First-principles data

## arsenopyrite iron arsenic sulfide, (010) face, thickness t = 11.2 Å
r2SCAN meta-GGA results
remark: doubtful
ionization energy: 4.9 eV

## geikielite (magnesium titanate) (space group No. 148), (0001) face, thickness t = 18.5 Å
r2SCAN meta-GGA results
ionization energy: 6.0 eV

## Na2 Nb1 O6 Ta1 (space group No. 148), (11-20) face, thickness t = 8.3 Å
DFT (PBE) results
ionization energy: 6.4 eV

## zinc-blende AlAs (space group F-43m), (110) surface, 10.1 Å film
PBE+D3(BJ) results
ionization energy: 5.3 eV
measured: AlAs (F-43m): ionisation energy 6 eV

## Sb2 Se1 Te2 (space group No. 6), 2D form, 1-layer
PBE+D3(BJ) results
remark: doubtful
ionization energy: 5.1 eV

## InOBr (indium oxybromide) (space group No. 59), 2D form, 1-layer
rev-vdW-DF2 results
ionization energy: 7.3 eV

## LiMgH3 (space group R3c), (11-20) surface, 7.4 Å film
r2SCAN meta-GGA results
ionization energy: 5.6 eV

## Mg1 O4 Zn3 (space group No. 160), (11-20) face, thickness t = 8.1 Å
DFT (PBEsol) results
ionization energy: 5.7 eV

## InSb (indium antimonide), (110) thin film, ~9 Å thick
DFT-LDA results
ionization energy: 4.8 eV

## hexagonal sodium bismuthide (space group No. 194), (0001) face, thickness t = 9.6 Å
HSE06 hybrid DFT results
ionization energy: 3.1 eV

## Ge1 Si5 (space group No. 44), (010) face, 11.6 Å film with H-terminated surfaces
PBE0@PBE results
ionization energy: 5.2 eV

## CrSiTe3 (chromium silicon telluride) (space group No. 148), 2D form, 2L
DFT-LDA results
ionization energy: 5.2 eV

## InS (indium monosulfide) (space group No. 160), 2D form, 4L
r2SCAN+D4 results
remark: doubtful
ionization energy: 6.1 eV

## AgP2VSe6 (space group C2), sheet, 1 layer
r2SCAN+D3(BJ) results
remark: doubtful: the cells may differ in a second way, such as a distortion that only some of them made, so their differences needn't come from the stated change
ionization energy: 5.6 eV

## O5 Ti1 W1 (space group No. 31), (100) face, thickness t = 9.4 Å
WC results
ionization energy: 6.6 eV

## monoclinic sodium hydroxide (space group No. 11), (010) face, thickness t = 8.4 Å
DFT-LDA results
ionization energy: 4.5 eV

## CuPt-ordered InGaAs2, (11-20) face, thickness t = 10.4 Å
HSE06 hybrid DFT results
ionization energy: 5.3 eV

## hexagonal diamond silicon (space group No. 194), (11-20) face, 11.5 Å film with H-terminated surfaces
DFT (PBEsol) results
ionization energy: 4.6 eV

## SiO2 (space group Pna21), (100) surface, 10.2 Å film
HSE06@PBE results
ionization energy: 8.2 eV
measured: SiO2 (amorphous): ionisation energy 9.4 eV

## Ge1 Si2 Sn1 (space group No. 160), (11-20) face, 8.2 Å film with H-terminated surfaces
DFT (PBEsol) results
ionization energy: 4.6 eV

## Al1 Ga1 P2 (space group No. 160), (11-20) face, thickness t = 5.8 Å
r2SCAN meta-GGA results
ionization energy: 5.8 eV

## GeSiO4 (space group C2221), (110) surface, 15.0 Å film
PBE0@PBE results
ionization energy: 10.0 eV

## Hg1 S1 Se1 Zn1 (space group No. 156), (11-20) face, thickness t = 4.1 Å
HSE06@PBE results
ionization energy: 6.7 eV

## HfO2 (hafnium oxide) (space group No. 137), (100) face, thickness t = 10.8 Å
HSE06 hybrid DFT results
remark: doubtful: the cells may differ in a second way, such as a distortion that only some of them made, so their differences needn't come from the stated change
ionization energy: 7.0 eV

## orthorhombic arsenic, 2D form, 2L
DFT-LDA results
ionization energy: 4.7 eV

## Cl4 Mg1 Zn1 (space group No. 12), 2D form, 1-layer
PBE+D3 results
ionization energy: 8.0 eV

## monoclinic Ga2S3 (space group Cc), (010) surface, 9.8 Å film
HSE06@PBE results
ionization energy: 6.9 eV

## zinc-blende InP (space group F-43m), (110) surface, 6.3 Å film
DFT (PBE) results
ionization energy: 5.2 eV
measured: ionisation energy 5.69 eV ((110) face, photothreshold)

## Bi3 S6 Sb1, 2D form
HSE06@PBE results
remark: doubtful
ionization energy: 6.5 eV

## Pt2 S2 Se4 Sn1 (space group No. 5), 2D form, 1-layer
rev-vdW-DF2 results
ionization energy: 6.2 eV

## Mo1 S6 Se2 W3 (space group No. 8), 2D form, 1-layer
PBE+D3(BJ) results
remark: doubtful
ionization energy: 5.7 eV

## 3R-molybdenum diselenide (space group No. 160), 2D form, 3L
PBE+D3(BJ) results
remark: doubtful
ionization energy: 5.0 eV